Q: What does DFT-PBEsol give for Zr diffusion along the coincidence interface between Cu (111) and Ti (0001) (matched at 4:3 surface cells, rotated by 30°, Ti strained by -0.6% and -0.6%) (remark: the same calculation in r2SCAN missed its lab check; an idealized interface; may depend on the cell's width)?
A: The migration energy of the substitutional zirconium–copper vacancy complex along [-101] is 0.86 eV, the migration energy of the substitutional zirconium–copper vacancy complex along [1-21] is 0.86 eV, the Zr interstitial(cy) migration barrier along [-101] is 1.73 eV and the Zr interstitial(cy) migration barrier along [1-21] is 1.73 eV.

Task: estimate the RPBE result for Zr diffusion along the coincidence interface of Cu(001) with TiN(001) (matched at 13:9 surface cells, rotated by 33.7°, TiN strained by 1.5% and 1.5%) (remark: the same calculation in r2SCAN missed its lab check; an idealized interface).
Answer: migration energy of the substitutional zirconium–copper vacancy complex along [110] 1.60 eV and migration energy of the substitutional zirconium–copper vacancy complex along [-110] 1.60 eV

Q: What does DFT-PBEsol give for intergranular zirconium diffusion along the Σ3(111)[1-10] symmetrical tilt boundary in fcc copper (remark: the same calculation in r2SCAN missed its lab check)?
A: The migration energy of the substitutional zirconium–copper vacancy complex along [1-10] is 0.70 eV and the migration energy of the substitutional zirconium–copper vacancy complex along [11-2] is 0.70 eV.